| Formula | Symmetry | Case | Functional | Remark | Average distance between the defect P atom and 4 neighboring C atoms [Å] | Average distance between the defect B atom and 3 neighboring C atoms [Å] |
|---|---|---|---|---|---|---|
| 4H-SiC | P63mc | B on Si's site next to P on Si's site, 4H polytype, charge 0, Cs symmetry | PBEsol at r²SCAN's lattice | the defect has a further local mode, which wasn't calculated | 1.827 | 1.740 |